Calculated properties

Q: What does r2SCAN give for CuCd2InS4 in Cm?
A: The density ρ is 4.728 g cm⁻³, the average nearest-neighbor distance is 2.414 Å, the lattice constant a is 14.98 Å, the length of lattice vector b is 4.039 Å, the unit-cell edge length c is 6.966 Å and the lattice angle β of the conventional cell is 117.7 deg.

Task: estimate the HSE06 result for Na1 P2 Pb2 Rb1 in P3m1.
Answer: density ρ 5.339 g cm⁻³, average nearest-neighbor distance 2.849 Å, lattice constant a 4.124 Å, unit-cell edge length c 12.35 Å and average first-shell bond length around the P site 2.792 Å

Q: What does r2SCAN give for V6WRu in P4/mmm?
A: The density ρ is 9.049 g cm⁻³, the average nearest-neighbor distance is 2.595 Å, the lattice constant a is 4.237 Å, the unit-cell edge length c is 6.035 Å and the ⟨dNN⟩ (W site, 8-fold coordination) is 2.614 Å.

Q: What does r2SCAN give for La2 Mg1 Se6 Si1 in R-3?
A: The density ρ is 5.454 g cm⁻³, the average nearest-neighbor distance is 2.586 Å, the lattice constant a is 7.242 Å, the unit-cell edge length c is 16.17 Å and the ⟨dNN⟩ (Se site, 2-fold coordination) is 2.573 Å.

Task: estimate the HSE06+D3 result for CSe2 (carbon diselenide) in Cmce.
Answer: density ρ 2.832 g cm⁻³, average nearest-neighbor distance 1.688 Å, lattice constant a 7.027 Å, length of lattice vector b 5.978 Å, unit-cell edge length c 9.489 Å and shortest C nearest-neighbor distance 1.688 Å

Task: estimate the r2SCAN result for Au2 Ni3 Ti1 in Cmmm.
Answer: density ρ 12.69 g cm⁻³, average nearest-neighbor distance 2.588 Å, lattice constant a 3.861 Å, length of lattice vector b 11.71 Å, unit-cell edge length c 3.577 Å and ⟨dNN⟩ (Ni site, 12-fold coordination) 2.676 Å

Task: estimate the r2SCAN result for As2 Ga1 In1 in Imma.
Answer: density ρ 6.596 g cm⁻³, average nearest-neighbor distance 2.719 Å, lattice constant a 7.788 Å, length of lattice vector b 11.04 Å and unit-cell edge length c 7.829 Å

Q: What does PBEsol give for C1 Cr1 Hf1 Zr1 in P-6m2?
A: The density ρ is 9.224 g cm⁻³, the average nearest-neighbor distance is 2.314 Å, the lattice constant a is 3.068 Å, the unit-cell edge length c is 14.73 Å and the ⟨dNN⟩ (Hf site, 12-fold coordination) is 3.073 Å.